First-principles data

Compound; Space group; lab value; Method; Remark; Result
Hf₂W₂N₃; Imm2, No. 44; -; MACE-MPA-0 (machine-learned potential); -; "G_H 97.53 GPa; Hill Young's modulus E_H 260.2 GPa; Voigt-Reuss-Hill Poisson ratio ν_VRH 0.334; longitudinal wave velocity of the polycrystalline aggregate 5.115 km/s; v_t (polycrystal) 2.554 km/s; Debye temperature from elastic constants 371.0 K"
Ba3Mg3In2Ga; P-62m; -; PET-OMAD-S (machine-learned potential); -; "G_H 9.80 GPa; Hill Young's modulus E_H 26.11 GPa; elastic stiffness c11 33.07 GPa; elastic stiffness c12 17.85 GPa; elastic stiffness c13 25.54 GPa; elastic stiffness c33 35.41 GPa"
Ba4Mg3Cd; P4/mmm; -; PET-OMAD-S (machine-learned potential); -; "G_H 11.03 GPa; Hill Young's modulus E_H 27.52 GPa; elastic stiffness c11 26.45 GPa; elastic stiffness c12 14.48 GPa; elastic stiffness c13 14.34 GPa; elastic stiffness c33 24.63 GPa"
Ca4Ir2RhPtN4; Fmmm; -; PET-OMat-S (machine-learned potential); -; "G_H 51.57 GPa; Hill Young's modulus E_H 133.3 GPa; Voigt-Reuss-Hill Poisson ratio ν_VRH 0.293; longitudinal wave velocity of the polycrystalline aggregate 4.896 km/s; v_t (polycrystal) 2.649 km/s; Debye temperature from elastic constants 342.8 K"
FePbGe; Pbcm; -; MACE-MPA-0 (machine-learned potential); -; "G_H 23.16 GPa; Hill Young's modulus E_H 60.62 GPa; highest phonon frequency at q = 0 for the cell used in the calculation 182.5 cm-1; energy difference ΔE with respect to the Ima2 ordered configuration -71.51 meV/atom; Voigt-Reuss-Hill Poisson ratio ν_VRH 0.309; longitudinal wave velocity of the polycrystalline aggregate 2.907 km/s"
NbW₈; I4/mmm, No. 139; -; GFN1-xTB (tight binding); -; "G_H 145.5 GPa; Hill Young's modulus E_H 375.2 GPa; elastic stiffness c11 429.9 GPa; elastic stiffness c12 228.0 GPa; elastic stiffness c13 230.5 GPa; elastic stiffness c33 433.4 GPa"
Ga3Al5As3Sb5; R3m; -; PET-OMat-S (machine-learned potential); -; "G_H 30.98 GPa; Hill Young's modulus E_H 77.47 GPa; elastic stiffness c11 96.60 GPa; elastic stiffness c12 30.52 GPa; elastic stiffness c13 25.68 GPa; elastic stiffness c33 108.3 GPa"
selenium (Se); Pm-3m, No. 221; "Se (amorphous): shear modulus = 3.69 GPa (derived from measured elastic constants), Young's modulus = 10.3 GPa (293 K), Poisson's ratio = 0.327 (derived from measured elastic constants), longitudinal speed of sound = 1.83 km/s, transverse speed of sound = 0.96 km/s (290 K); Se (phase not stated): Debye temperature = 150 K (calorimetric, at T about half the Debye temperature)"; PET-MAD-S 1.6 (machine-learned potential); -; "G_H 17.25 GPa; Hill Young's modulus E_H 47.98 GPa; Voigt-Reuss-Hill Poisson ratio ν_VRH 0.391; longitudinal wave velocity of the polycrystalline aggregate 4.049 km/s; v_t (polycrystal) 1.714 km/s; Debye temperature from elastic constants 204.9 K"
AgNCO; Cmcm, No. 63; -; rVV10; -; "G_H 5.64 GPa; Hill Young's modulus E_H 15.59 GPa; Voigt-Reuss-Hill Poisson ratio ν_VRH 0.381"
W4PdGaS8; F-43m; -; r2SCAN meta-GGA; -; "G_H 22.08 GPa; Hill Young's modulus E_H 62.67 GPa; elastic stiffness c11 145.3 GPa; elastic stiffness c12 120.8 GPa; elastic stiffness c44 32.67 GPa; Voigt-Reuss-Hill Poisson ratio ν_VRH 0.419"
LaNi4Al3; R-3m; -; PET-OMat-S (machine-learned potential); -; "G_H 41.89 GPa; Hill Young's modulus E_H 111.1 GPa; elastic stiffness c11 184.3 GPa; elastic stiffness c12 98.94 GPa; elastic stiffness c13 59.35 GPa; elastic stiffness c33 166.5 GPa"
Cs₂InI₅; P4/mmm, No. 123; -; PET-OMat-S (machine-learned potential); -; "G_H 2.44 GPa; Hill Young's modulus E_H 6.56 GPa; elastic stiffness c11 14.01 GPa; elastic stiffness c12 1.12 GPa; elastic stiffness c13 2.93 GPa; elastic stiffness c33 23.12 GPa"
Hf5WZn2; I4/mmm; -; HISS; doubtful: the cell is unstable against strain in DFT; "G_H 67.91 GPa; Hill Young's modulus E_H 174.4 GPa; elastic stiffness c11 219.5 GPa; elastic stiffness c12 74.93 GPa; elastic stiffness c13 113.5 GPa; elastic stiffness c33 169.0 GPa"
Ga₄Al₃P₄As₃; Imm2, No. 44; -; DFT (PBEsol); -; "G_H 45.87 GPa; Hill Young's modulus E_H 115.3 GPa; Voigt-Reuss-Hill Poisson ratio ν_VRH 0.257; H_V (empirical estimate) 6.927 GPa; longitudinal wave velocity of the polycrystalline aggregate 5.962 km/s"
Y₂PbC; P6₃/mmc, No. 194; -; SevenNet-l3i5 (machine-learned potential); -; "G_H 41.80 GPa; Hill Young's modulus E_H 106.4 GPa; elastic stiffness c11 134.2 GPa; elastic stiffness c12 56.18 GPa; elastic stiffness c13 45.38 GPa; elastic stiffness c33 141.6 GPa"
CoNiCu3; Imm2; -; EAM (force field); -; "G_H 62.80 GPa; Hill Young's modulus E_H 162.5 GPa; Voigt-Reuss-Hill Poisson ratio ν_VRH 0.294; longitudinal wave velocity of the polycrystalline aggregate 4.915 km/s; v_t (polycrystal) 2.656 km/s; Debye temperature from elastic constants 391.0 K"